DFT results

compound & system & functional & remark & incorporation energy of ½Cl₂ into the O vacancy (initial charge +2, final charge +1, Fermi energy at the CBM, negative if exothermic) [eV] \\
\hline
Cl-doped amorphous In-Ga-O (one Cl_O, In:Ga = 1:5) & site-averaged value & r²SCAN & a learned potential made the glass; not checked against measurements; the sites that gave a value needn't be typical & -2.19 \\